ThMgSi$_{2}$ (#141) | DFT-r2SCAN | absorption cross section per particle volume (C$_{abs}$/V) for a small sphere immersed in water, 400 to 700 nm: 14 μm²/μm³ | absorption cross section per particle volume (C$_{abs}$/V) for a small sphere immersed in water, 700 to 1350 nm: 5.0 μm²/μm³
CaZrCu$_{2}$ (#123) | DFT-r2SCAN | absorption cross section per particle volume (C$_{abs}$/V) for a small sphere immersed in water, 400 to 700 nm: 23 μm²/μm³ | absorption cross section per particle volume (C$_{abs}$/V) for a small sphere immersed in water, 700 to 1350 nm: 8.1 μm²/μm³
HfGa$_{2}$ (#65) | DFT-r2SCAN | absorption cross section per particle volume (C$_{abs}$/V) for a small sphere immersed in water, 400 to 700 nm: 10 μm²/μm³ | absorption cross section per particle volume (C$_{abs}$/V) for a small sphere immersed in water, 700 to 1350 nm: 4.5 μm²/μm³
MgPt$_{6}$Zn$_{5}$ (#71) | DFT-r2SCAN | absorption cross section per particle volume (C$_{abs}$/V) for a small sphere immersed in water, 400 to 700 nm: 20 μm²/μm³ | absorption cross section per particle volume (C$_{abs}$/V) for a small sphere immersed in water, 700 to 1350 nm: 5.9 μm²/μm³
Ti$_{6}$MnGe$_{2}$ (#189) | DFT-r2SCAN | absorption cross section per particle volume (C$_{abs}$/V) for a small sphere immersed in water, 400 to 700 nm: 14 μm²/μm³ | absorption cross section per particle volume (C$_{abs}$/V) for a small sphere immersed in water, 700 to 1350 nm: 4.7 μm²/μm³
La$_{2}$Ni$_{4}$PdSb$_{3}$ (#115) | DFT-r2SCAN | absorption cross section per particle volume (C$_{abs}$/V) for a small sphere immersed in water, 400 to 700 nm: 19 μm²/μm³ | absorption cross section per particle volume (C$_{abs}$/V) for a small sphere immersed in water, 700 to 1350 nm: 6.5 μm²/μm³
SnFeSr2O6 (#123) | r²SCAN+U | absorption cross section per particle volume (C$_{abs}$/V) for a small sphere immersed in water, 400 to 700 nm: 8.9 μm²/μm³ | absorption cross section per particle volume (C$_{abs}$/V) for a small sphere immersed in water, 700 to 1350 nm: 12 μm²/μm³
BaAg$_{2}$Al$_{3}$ (#12) | DFT-r2SCAN | absorption cross section per particle volume (C$_{abs}$/V) for a small sphere immersed in water, 400 to 700 nm: 15 μm²/μm³ | absorption cross section per particle volume (C$_{abs}$/V) for a small sphere immersed in water, 700 to 1350 nm: 3.9 μm²/μm³
Sc$_{3}$NiCu$_{2}$Zn$_{3}$ (#189) | DFT-r2SCAN | absorption cross section per particle volume (C$_{abs}$/V) for a small sphere immersed in water, 400 to 700 nm: 20 μm²/μm³ | absorption cross section per particle volume (C$_{abs}$/V) for a small sphere immersed in water, 700 to 1350 nm: 6.5 μm²/μm³
ScPd$_{2}$Ga$_{2}$Sn (#164) | DFT-r2SCAN | absorption cross section per particle volume (C$_{abs}$/V) for a small sphere immersed in water, 400 to 700 nm: 21 μm²/μm³ | absorption cross section per particle volume (C$_{abs}$/V) for a small sphere immersed in water, 700 to 1350 nm: 4.5 μm²/μm³
Pr$_{2}$Zn$_{5}$Pb (#63) | DFT-r2SCAN | absorption cross section per particle volume (C$_{abs}$/V) for a small sphere immersed in water, 400 to 700 nm: 12 μm²/μm³ | absorption cross section per particle volume (C$_{abs}$/V) for a small sphere immersed in water, 700 to 1350 nm: 5.2 μm²/μm³
HfTa$_{5}$Ru$_{6}$ (#65) | DFT-r2SCAN | absorption cross section per particle volume (C$_{abs}$/V) for a small sphere immersed in water, 400 to 700 nm: 8.5 μm²/μm³ | absorption cross section per particle volume (C$_{abs}$/V) for a small sphere immersed in water, 700 to 1350 nm: 5.6 μm²/μm³
Ag$_{6}$Zn (#166) | DFT-r2SCAN | absorption cross section per particle volume (C$_{abs}$/V) for a small sphere immersed in water, 400 to 700 nm: 52 μm²/μm³ | absorption cross section per particle volume (C$_{abs}$/V) for a small sphere immersed in water, 700 to 1350 nm: 0.47 μm²/μm³
PuRh$_{2}$Si$_{2}$ (#139) | DFT-r2SCAN | absorption cross section per particle volume (C$_{abs}$/V) for a small sphere immersed in water, 400 to 700 nm: 17 μm²/μm³ | absorption cross section per particle volume (C$_{abs}$/V) for a small sphere immersed in water, 700 to 1350 nm: 4.0 μm²/μm³
TiAuIn (#194) | DFT-r2SCAN | absorption cross section per particle volume (C$_{abs}$/V) for a small sphere immersed in water, 400 to 700 nm: 13 μm²/μm³ | absorption cross section per particle volume (C$_{abs}$/V) for a small sphere immersed in water, 700 to 1350 nm: 6.1 μm²/μm³
CaHf$_{2}$N$_{3}$ (#194) | DFT-r2SCAN | absorption cross section per particle volume (C$_{abs}$/V) for a small sphere immersed in water, 400 to 700 nm: 19 μm²/μm³ | absorption cross section per particle volume (C$_{abs}$/V) for a small sphere immersed in water, 700 to 1350 nm: 18 μm²/μm³
AgAuTa$_{2}$S$_{4}$ (#164) | DFT-r2SCAN | absorption cross section per particle volume (C$_{abs}$/V) for a small sphere immersed in water, 400 to 700 nm: 11 μm²/μm³ | absorption cross section per particle volume (C$_{abs}$/V) for a small sphere immersed in water, 700 to 1350 nm: 3.7 μm²/μm³
Sr2GaGe (Amm2) | DFT-r2SCAN | absorption cross section per particle volume (C$_{abs}$/V) for a small sphere immersed in water, 400 to 700 nm: 14 μm²/μm³ | absorption cross section per particle volume (C$_{abs}$/V) for a small sphere immersed in water, 700 to 1350 nm: 5.5 μm²/μm³
Sc$_{2}$ZnAs (#38) | DFT-r2SCAN | absorption cross section per particle volume (C$_{abs}$/V) for a small sphere immersed in water, 400 to 700 nm: 13 μm²/μm³ | absorption cross section per particle volume (C$_{abs}$/V) for a small sphere immersed in water, 700 to 1350 nm: 10 μm²/μm³
La2ScPd9 (P4/mmm) | DFT-r2SCAN | absorption cross section per particle volume (C$_{abs}$/V) for a small sphere immersed in water, 400 to 700 nm: 9.2 μm²/μm³ | absorption cross section per particle volume (C$_{abs}$/V) for a small sphere immersed in water, 700 to 1350 nm: 4.8 μm²/μm³
Rh$_{2}$PdB$_{2}$ (#9) | DFT-r2SCAN | absorption cross section per particle volume (C$_{abs}$/V) for a small sphere immersed in water, 400 to 700 nm: 15 μm²/μm³ | absorption cross section per particle volume (C$_{abs}$/V) for a small sphere immersed in water, 700 to 1350 nm: 6.1 μm²/μm³
LaMnCuGe$_{2}$ (#119) | DFT-r2SCAN | absorption cross section per particle volume (C$_{abs}$/V) for a small sphere immersed in water, 400 to 700 nm: 14 μm²/μm³ | absorption cross section per particle volume (C$_{abs}$/V) for a small sphere immersed in water, 700 to 1350 nm: 5.6 μm²/μm³
Rh$_{2}$CdGa (#123) | DFT-r2SCAN | absorption cross section per particle volume (C$_{abs}$/V) for a small sphere immersed in water, 400 to 700 nm: 18 μm²/μm³ | absorption cross section per particle volume (C$_{abs}$/V) for a small sphere immersed in water, 700 to 1350 nm: 6.7 μm²/μm³
Rh$_{2}$AgSn$_{2}$ (#127) | DFT-r2SCAN | absorption cross section per particle volume (C$_{abs}$/V) for a small sphere immersed in water, 400 to 700 nm: 15 μm²/μm³ | absorption cross section per particle volume (C$_{abs}$/V) for a small sphere immersed in water, 700 to 1350 nm: 6.7 μm²/μm³